Calculated properties

1. In-Zn-O in the amorphous phase (In:Zn at. ratio 2:1), O atom (bonded to 1 In and 2 Zn; 3.71 Å from the defect) at interstitial H (charge -1; as a hydroxyl; nearest metals Zn at 2.4 Å, In at 2.8 Å, In at 2.9 Å, In at 3.0 Å and In at 3.1 Å): r2SCAN (remark: such values missed their lab check; a learned potential made the glass; metals trap two of the electrons, and in HSE06 such forms are almost never as stable as charge +1; the sign means little, as η is near 1) quadrupole coupling C_Q of ¹⁷O 1.89 MHz, field-gradient asymmetry η 0.92
2. Ga-Zn-O in the amorphous phase (Ga:Zn at. ratio 5:1), O atom (bonded to 2 Ga and 2 Zn; 3.74 Å from the defect) at interstitial H (charge -1; as H on metal; nearest metals Zn at 1.7 Å, Ga at 1.7 Å, Zn at 2.8 Å, Ga at 3.1 Å and Ga at 3.1 Å): HSE06 on r²SCAN geometries (remark: such values missed their lab check; a learned potential made the glass; usually not the lowest form at this charge) quadrupole coupling C_Q of ¹⁷O -3.23 MHz
3. a-InGaZnO (In:Ga:Zn = 3:1:1), O atom (bonded to 2 In and 1 Zn; 2.79 Å from the defect) at an O vacancy holding one H (charge -1; as H on metal; the missing O was bonded to 3 In and 1 Ga; nearest metals Ga at 1.6 Å, In at 1.8 Å, In at 2.3 Å, In at 2.7 Å and In at 3.4 Å): HSE06 on r²SCAN geometries (remark: such values missed their lab check; a learned potential made the glass; metals trap two of the electrons, and in HSE06 such forms are almost never as stable as charge +1) quadrupole coupling C_Q of ¹⁷O 5.90 MHz
4. a-InGaZnO (In:Ga:Zn = 2:1:1), O atom (bonded to 1 In and 2 Ga; 2.66 Å from the defect) at an O vacancy holding two H (charge 0; as two H on metals; the missing O was bonded to 3 In; nearest metals In at 1.9 Å, In at 2.1 Å, In at 2.3 Å, In at 3.1 Å and Ga at 3.4 Å): r2SCAN (remark: such values missed their lab check; a learned potential made the glass) quadrupole coupling C_Q of ¹⁷O 4.00 MHz, field-gradient asymmetry η 0.39